Simulation summary

When a bismuth-on-tin substitution (Bi_Sn) (site 3 of 3) in Sn5Se7 (C2/m) (20% Bi) is calculated with DFT (LDA), the density of states N(E) averaged over approximately EF ± 0.4 eV is 0.333 states/eV per atom. We ran hybrid DFT (HSE06) on a chromium-on-tungsten substitution (Cr_W) in hexagonal Laves phase Be2W (1 in 12) and found that its density of states N(E) averaged over approximately EF ± 0.4 eV is 0.181 states/eV per atom. When a phosphorus-on-selenium substitution (P_Se) (site 4 of 7) in Hf2Zr3Se7Te3 (P1) (1 in 14) is calculated with DFT (r2SCAN), the density of states N(E) averaged over approximately EF ± 0.4 eV is 0.148 states/eV per atom. When Fe substituting for Ni (next to 12 Ni) in Ni7Zn (Fm-3m) (1 in 28) is calculated with BEEF-vdW, the density of states N(E) averaged over approximately EF ± 0.4 eV is 1.254 states/eV per atom, the electron spin polarization in an energy window around EF is -50.21 %, the net spin magnetic moment per cell is 15.35 Bohr magnetons and the highest spin magnetic moment among all atomic sites is 2.784 Bohr magnetons. We ran rev-vdW-DF2 on Sc6As2PSb3 (C2/m) and found that its density of states N(E) averaged over approximately EF ± 0.4 eV is 0.240 states/eV per atom and its Sc2AsSb–Sc2PSb mixing energy (R-3m endmembers as reference) is 2.203 meV atom⁻¹. We ran hybrid DFT (HSE06) on a neutral strontium vacancy (V_Sr) in Sr2Pt3AgSn4 (P-4m2) (30-atom cell) and found that its density of states N(E) averaged over approximately EF ± 0.4 eV is 0.401 states/eV per atom. We ran DFT (r2SCAN) on Co2Sn3 (P63/mmc) and found that its density of states N(E) averaged over approximately EF ± 0.4 eV is 0.787 states/eV per atom. When Ta2Nb2CN3 (Cm) is calculated with DFT (PBEsol), the density of states N(E) averaged over approximately EF ± 0.4 eV is 0.307 states/eV per atom. We ran DFT (r2SCAN) on Sb substituting for Nb (site 2 of 2) in Ca2Nb3O8 (C2/m) (1 in 6) (remark: doubtful: the average over energy may be far from the value at the Fermi level itself, and can even change the other way) and found that its density of states N(E) averaged over approximately EF ± 0.4 eV is 0.200 states/eV per atom. When ZrNb2MoS8 (Imm2) is calculated with r2SCAN+D3(BJ) (remark: doubtful: the cells may be in different spin or electronic states, so their differences needn't come from the stated change), the density of states N(E) averaged over approximately EF ± 0.4 eV is 0.621 states/eV per atom, the electron spin polarization in an energy window around EF is -2.84 % and the highest spin magnetic moment among all atomic sites is 0.115 Bohr magnetons. We ran mBEEF on a neutral molybdenum vacancy (V_Mo) in NbMoN (P4/nmm) (24-atom cell) and found that its density of states N(E) averaged over approximately EF ± 0.4 eV is 0.425 states/eV per atom. We ran r2SCAN+SOC on a neutral silicon vacancy (V_Si) in LaAu2GaSi (P4/nmm) (40-atom cell) and found that its density of states N(E) averaged over approximately EF ± 0.4 eV is 0.391 states/eV per atom. We ran EV93 on IrAl3 (P63/mmc) and found that its density of states N(E) averaged over approximately EF ± 0.4 eV is 0.223 states/eV per atom. We ran DFT (r2SCAN) on a 2D form of ZrVTe4 and found that its density of states N(E) averaged over approximately EF ± 0.4 eV is 0.459 states/eV per atom, its electron spin polarization in an energy window around EF is 58.86 % and its highest spin magnetic moment among all atomic sites is 1.828 Bohr magnetons. When a nickel-on-niobium substitution (Ni_Nb) in L12 NbRu3 (Pm-3m) (1 in 8) is calculated with DFT (r2SCAN), the density of states N(E) averaged over approximately EF ± 0.4 eV is 1.051 states/eV per atom. When a mercury-on-indium substitution (Hg_In) in Mg5PdIn (P4/mmm) (1 in 4) is calculated with DFT (r2SCAN), the density of states N(E) averaged over approximately EF ± 0.4 eV is 0.344 states/eV per atom. When a neutral copper self-interstitial (Cu_i) in Y3NiCu2Al3 (P31m) (27-atom cell) is calculated with DFT (LDA), the density of states N(E) averaged over approximately EF ± 0.4 eV is 0.645 states/eV per atom. When Sc4Li2Al3Ga (Amm2) is calculated with GAM (remark: doubtful: it relaxed to a cell whose proportions differ from the given one's by over 8%), the density of states N(E) averaged over approximately EF ± 0.4 eV is 0.768 states/eV per atom and the Sc2LiGa2–Sc2LiAl2 mixing energy (P4/mbm endmembers as reference) is 2.226 meV atom⁻¹. When a neutral aluminum vacancy (V_Al) (3-fold site) in Ba5Al5Si (P-6m2) (44-atom cell) is calculated with r2SCAN+D4+SOC (remark: doubtful), the density of states N(E) averaged over approximately EF ± 0.4 eV is 0.408 states/eV per atom. We ran BEEF-vdW on Ti3Ru (Cmcm) and found that its density of states N(E) averaged over approximately EF ± 0.4 eV is 1.105 states/eV per atom. When Au substituting for Ir (site 3 of 5) in Ir5Co9 (P3m1) (20% Au) is calculated with optB88-vdW, the density of states N(E) averaged over approximately EF ± 0.4 eV is 1.222 states/eV per atom, the electron spin polarization in an energy window around EF is -14.81 %, the net spin magnetic moment per cell is 14.43 Bohr magnetons and the highest spin magnetic moment among all atomic sites is 1.626 Bohr magnetons. We ran BEEF-vdW on a ruthenium-on-iron substitution (Ru_Fe) in L12 FePd3 (1 in 8) and found that its density of states N(E) averaged over approximately EF ± 0.4 eV is 1.010 states/eV per atom, its electron spin polarization in an energy window around EF is -56.46 % and its highest spin magnetic moment among all atomic sites is 3.266 Bohr magnetons. When a neutral silicon self-interstitial (Si_i) in Sc8Si3Te4Se (R-3m) (32-atom cell) is calculated with hybrid DFT (HSE06), the density of states N(E) averaged over approximately EF ± 0.4 eV is 0.323 states/eV per atom. When a neutral Zn vacancy in Sr3Pt4Zn4 (I-42m) (33-atom cell) is calculated with DFT (PBEsol), the density of states N(E) averaged over approximately EF ± 0.4 eV is 0.372 states/eV per atom.